Computed values

formula  space group  case  method  remark  RPA-calculated mean Li half-cell voltage on discharge to 0.05 V [V]
Ta₅O₇  P4/mmm  reaction: anode_Li  the RPA on a reaction (on r2SCAN's orbitals, with some energies from r2SCAN+rVV10)  from its rivals  0.96
Nb₃S₄  R3̄  reaction: anode_Li  the RPA on a reaction (on r2SCAN's orbitals, with some energies from r2SCAN+rVV10)  from its rivals  1.24
NbTa₂O₈  P1̄  -  the RPA on a reaction (on r2SCAN's orbitals, with some energies from r2SCAN)  from its rivals  1.16
Zr₂Sc₅S₈  I4/mmm  reaction: anode_Li  the RPA on a reaction (on r2SCAN's orbitals, with some energies from r2SCAN+rVV10)  from its rivals  0.39